Simulation summary

crystal; functional; remark; result
CdCl₂(0001)/CuGaSe₂(101) stack; r2SCAN+rVV10 with HSE06 band edges; -; "VBM of the film relative to the substrate -3.26 eV; CBM of the film relative to the substrate 0.240 eV"
bilayer FeOCl; r2SCAN+rVV10; -; "work of adhesion 0.224 J m⁻²; shear stiffness 18.5 GPa/nm; interlayer gap measured between outermost atom centers 2.66 Å"
P63mc GaN(11-20) on R-3m La2GeI2(0001); r2SCAN+rVV10; -; "interfacial work of separation 0.302 J m⁻²; minimum distance across the interface d_min 3.20 Å; interface dipole Δ 0.589 eV"
Pna21 MgSiN2(010) on R-3c Al2O3(01-12); r2SCAN+rVV10 with HSE06 band edges; -; "VBM of the film relative to the substrate 1.47 eV; CBM of the film relative to the substrate -1.14 eV"
SrF₂(110)/Li₃NbO₄(110) stack; r2SCAN+rVV10 with HSE06 band edges; -; "VBM of the film relative to the substrate -2.97 eV; CBM of the film relative to the substrate 0.622 eV"
junction between Sn₀.₀₆₂₅Ge₀.₉₃₇₅ and GaSb₀.₅As₀.₅ on In₀.₃₂₅Ga₀.₆₇₅As(110); HSE06+SOC; this method failed a lab check: barrier for electrons; CBM of the second layer relative to the first layer 0.474 eV
bilayer RbCSO3F3; r2SCAN+rVV10; this method failed a lab check: normal stiffness; out-of-plane interlayer stiffness 8.21 GPa/nm
Fm-3m Ag(100) on Pm-3m KZnF3(100); r2SCAN+rVV10 with HSE06 band edges; this method failed a lab check: a barrier's change between two metals on one substrate; "n-type barrier height 2.45 eV; p-type barrier height 3.93 eV"